Calculated properties

When Ge2NdPd2 (space group I4/mmm) is calculated with DFT-r2SCAN, the mean Bader charge (Nd) is 1.63 e, the mean Bader charge (Pd) is -0.60 e and the mean Bader charge (Ge) is -0.22 e.
When AlCaGaIr (space group C2/m) is calculated with DFT-r2SCAN, the mean Bader charge (Ca) is 1.39 e, the mean Bader charge (Ir) is -2.90 e, the mean Bader charge (Ga) is 0.02 e and the mean Bader charge (Al) is 1.48 e.
We ran DFT-r2SCAN on Mg2Ni5Si4 (space group Fmmm) and found that its mean Bader charge (Mg) is 1.65 e, its mean Bader charge (Ni) is -0.69 e and its mean Bader charge (Si) is 0.04 e.
We ran DFT-r2SCAN on CCa2CoZn (space group P4/mmm) and found that its mean Bader charge (Ca) is 1.36 e, its mean Bader charge (Co) is -0.23 e, its mean Bader charge (Zn) is -0.96 e and its mean Bader charge (C) is -1.52 e.
When Sc3Pd12Bi (space group P4/mmm) is calculated with DFT-r2SCAN, the mean Bader charge (Sc) is 1.67 e, the mean Bader charge (Pd) is -0.48 e and the mean Bader charge (Bi) is 0.71 e.
We ran r2SCAN+rVV10 on Ba2GeS4 (space group P2_1/m) and found that its mean Bader charge (Ba) is 1.52 e, its mean Bader charge (Ge) is 1.39 e and its mean Bader charge (S) is -1.11 e.
We ran DFT-r2SCAN on Ga9Ru5Sm2 (space group I4/mmm) and found that its mean Bader charge (Sm) is 1.45 e, its mean Bader charge (Ru) is -0.72 e and its mean Bader charge (Ga) is 0.07 e.
We ran DFT-r2SCAN on MnS (space group Amm2) and found that its mean Bader charge (Mn) is 1.20 e and its mean Bader charge (S) is -1.20 e.
We ran DFT-r2SCAN on BiSbTi (space group Ima2) and found that its mean Bader charge (Ti) is 1.08 e, its mean Bader charge (Bi) is -0.41 e and its mean Bader charge (Sb) is -0.66 e.
We ran DFT-r2SCAN on LaPd4In2Sn (space group R-3m) and found that its mean Bader charge (La) is 1.60 e, its mean Bader charge (Pd) is -0.77 e, its mean Bader charge (In) is 0.41 e and its mean Bader charge (Sn) is 0.64 e.
When La2Rh2Zn (space group Immm) is calculated with DFT-r2SCAN, the mean Bader charge (La) is 1.32 e, the mean Bader charge (Rh) is -1.25 e and the mean Bader charge (Zn) is -0.14 e.
When Ge4InPd3Sr2 (space group P-4m2) is calculated with DFT-r2SCAN, the mean Bader charge (Sr) is 1.40 e, the mean Bader charge (Pd) is -0.74 e, the mean Bader charge (In) is 0.30 e and the mean Bader charge (Ge) is -0.22 e.
When Ti6Sn2N (space group P-3m1) is calculated with DFT-r2SCAN, the mean Bader charge (Ti) is 0.88 e, the mean Bader charge (Sn) is -1.66 e and the mean Bader charge (N) is -1.93 e.
When Ca2Sc3Pt4 (space group P21/c) is calculated with DFT-r2SCAN, the mean Bader charge (Ca) is 1.39 e, the mean Bader charge (Sc) is 1.61 e and the mean Bader charge (Pt) is -1.90 e.
We ran r2SCAN+rVV10 on Y2(CO3)2(C2O4)·2H2O (space group Cmcm) and found that its mean Bader charge (Y) is 2.35 e, its mean Bader charge (H) is 0.65 e, its mean Bader charge (C) is 2.07 e and its mean Bader charge (O) is -1.30 e.
When CeCuSi (space group P6_3/mmc) is calculated with DFT-r2SCAN, the mean Bader charge (Ce) is 1.53 e, the mean Bader charge (Cu) is -0.53 e and the mean Bader charge (Si) is -1.00 e.
We ran DFT-r2SCAN on Au6Zn5Al (space group C2/m) and found that its mean Bader charge (Au) is -0.83 e, its mean Bader charge (Zn) is 0.61 e and its mean Bader charge (Al) is 1.93 e.
When N2Sc4Te3 (space group Pnma) is calculated with DFT-r2SCAN, the mean Bader charge (Sc) is 1.82 e, the mean Bader charge (N) is -1.75 e and the mean Bader charge (Te) is -1.26 e.
When BeH6Rb4 (space group Cm) is calculated with DFT-r2SCAN, the mean Bader charge (Rb) is 0.80 e, the mean Bader charge (Be) is 1.61 e and the mean Bader charge (H) is -0.80 e.
We ran r2SCAN+rVV10 on Cs2Pb2S3 (space group P2_1/c) and found that its mean Bader charge (Cs) is 0.79 e, its mean Bader charge (Pb) is 0.86 e and its mean Bader charge (S) is -1.10 e.
When YMg3P3 (space group P63/mmc) is calculated with DFT-r2SCAN, the mean Bader charge (Y) is 1.90 e, the mean Bader charge (Mg) is 1.62 e and the mean Bader charge (P) is -2.25 e.
We ran DFT-r2SCAN on SrIrIn3 (space group Pnma) and found that its mean Bader charge (Sr) is 1.34 e, its mean Bader charge (Ir) is -1.46 e and its mean Bader charge (In) is 0.04 e.
We ran r2SCAN+rVV10 on CsBiBr4 (space group P21/c) and found that its mean Bader charge (Cs) is 0.87 e, its mean Bader charge (Bi) is 1.51 e and its mean Bader charge (Br) is -0.60 e.
When Bi2SrZn2 (space group I4/mmm) is calculated with r2SCAN+rVV10, the mean Bader charge (Sr) is 1.43 e, the mean Bader charge (Zn) is -0.08 e and the mean Bader charge (Bi) is -0.63 e.